Crystal & System & Functional & Remark & Energy with respect to the bulk monoclinic (P21/c) phase and isolated H$_2$O at 0 K [meV per cation] \\
\hline
free-standing HfO$_2$ slab (parent phase: tetragonal P42/nmc, orientation: (101), cation layers: 3) & reference cell for hkl: 3.6 × 3.6 × 5.2 Å, adsorbate loading per face: 4 H$_2$O per 45 Å² & one-shot HSE06 on r2SCAN+rVV10 orbitals and geometries & not checked against measurements; it may have no barrier to the lower form; only metastable & 69.4 \\
a free-standing (011) film of 8 cation layers cut from monoclinic (P21/c) Hf0.5Zr0.5O2 & Hf and Zr in alternate planes, with 5 H2O taken up on each face per 38 Å² cell & r2SCAN+rVV10 & not checked against measurements & -247.5 \\
free-standing ZrO$_2$ slab (parent phase: tetragonal P42/nmc, orientation: (110), cation layers: 6) & reference cell for hkl: 3.6 × 3.6 × 5.2 Å, adsorbate loading per face: 1 H$_2$O per 26 Å² & HSE06 on r2SCAN+rVV10 geometries & not checked against measurements; it may have no barrier to the lower form; only metastable & 310.1 \\